First-principles data

We ran r2SCAN meta-GGA on YRuIr (space group Imma) and found that its calculated band gap is 0.0 eV.
When Tl3Pm2YSe6 (space group C2/m) is calculated with HSE06 hybrid DFT (remark: 4f levels left out), the calculated band gap is 1.7 eV.
When FeAuI4 (space group I-4) is calculated with HSE06 hybrid DFT, the calculated band gap is 1.8 eV.
We ran r²SCAN+rVV10 on TiRb₂I₄Cl₂ (space group C2/m) and found that its calculated band gap is 1.1 eV.
We ran HSE06 hybrid DFT on Pm2P3N7 (space group C2/c) (remark: 4f levels left out) and found that its calculated band gap is 3.8 eV.
When C₁₄H₁₅BrN₂O₄ (space group P2₁) is calculated with HSE06 hybrid DFT, the calculated band gap is 5.0 eV.
We ran r2SCAN meta-GGA on VFe2Al5 (space group I4/mmm) and found that its calculated band gap is 0.0 eV.
We ran r2SCAN meta-GGA on MoPd₅Zn₄ intermetallic (space group P4/mmm) and found that its calculated band gap is 0.0 eV.
When Ba2Si3O8 (space group P21) is calculated with HSE06 hybrid DFT, the calculated band gap is 6.3 eV.
We ran HSE06 hybrid DFT on rubidium lithium uranium telluride (RbLiUTe₃) (space group Cmcm) and found that its calculated band gap is 1.8 eV.
When CsRb2Sb2Br9 (space group P-3m1) is calculated with HSE06 hybrid DFT, the calculated band gap is 2.3 eV.
We ran HSE06 hybrid DFT on C₂₁H₁₄O₅ (space group P1̄) and found that its calculated band gap is 3.1 eV.
When BiPbO₂F (space group P3m1) is calculated with HSE06 hybrid DFT, the calculated band gap is 3.1 eV.
We ran HSE06 hybrid DFT on cesium chromium bromide (Cs₂CrBr₆) (space group Fm3̄m) and found that its calculated band gap is 0.0 eV.
We ran HSE06 hybrid DFT on sodium bismuth vanadium selenide (Na₃Bi₂VSe₆) (space group C2/m) and found that its calculated band gap is 1.4 eV.
When Ca₅Sb₃O (space group I4/mcm) is calculated with r²SCAN+rVV10, the calculated band gap is 0.0 eV.
When rubidium gold chloride (Rb₈Au₅Cl) (space group I4̄) is calculated with r2SCAN meta-GGA, the calculated band gap is 0.0 eV.
When BaMg₅In₇ intermetallic (space group Imm2) is calculated with r2SCAN meta-GGA, the calculated band gap is 0.0 eV.
When ordered Hf₀.₇₅Ti₀.₂₅Se₂ (space group R3̄m) is calculated with HSE06 hybrid DFT, the calculated band gap is 0.7 eV.
When AuBO₃ (space group P2₁/c) is calculated with HSE06 hybrid DFT, the calculated band gap is 2.7 eV.
We ran HSE06 hybrid DFT on sodium aluminum antimonide (Na₂Al₂Sb₃) (space group P2₁/c) and found that its calculated band gap is 1.2 eV.
When scandium tin sulfide (Sc₂SnS₄) (space group Cmcm) is calculated with HSE06 hybrid DFT, the calculated band gap is 1.2 eV.
We ran HSE06 hybrid DFT on lithium gadolinium iridium oxide (LiGd₂IrO₆) (space group P2₁/c) and found that its calculated band gap is 1.2 eV.
When Sr2YInS5 (space group Cmc21) is calculated with HSE06 hybrid DFT, the calculated band gap is 2.8 eV.
We ran HSE06 hybrid DFT on potassium silver hydride (K₃AgH₄) (space group Imm2) and found that its calculated band gap is 3.0 eV.
When ordered Zr₀.₇₅Ti₀.₂₅Si (space group Pm) is calculated with HSE06 hybrid DFT, the calculated band gap is 0.0 eV.
We ran HSE06 hybrid DFT on Na3Mn2Te4 (space group C2/c) and found that its calculated band gap is 0.0 eV.
When C₉H₁₂INO₃ (space group P2₁) is calculated with HSE06 hybrid DFT, the calculated band gap is 4.7 eV.
When PaBrCl3 (space group C2/m) is calculated with HSE06 hybrid DFT, the calculated band gap is 3.0 eV.
When CeK₂TeO₆ (space group Fm3̄m) is calculated with HSE06 hybrid DFT, the calculated band gap is 3.3 eV.
We ran HSE06 hybrid DFT on Rb4LaNp3S8 (space group R-3m) and found that its calculated band gap is 1.6 eV.
When Ca5Co2Sc2O12 (space group C2) is calculated with r²SCAN+U, the calculated band gap is 1.9 eV.